Calculated properties

When BaIr (R-3m) is calculated with HSE06 hybrid DFT, the density of electronic states g(E) within roughly 0.2 eV on either side of the Fermi level is 0.571 states/eV per atom and the largest local magnetic moment (spin contribution) is 0.629 μ_B.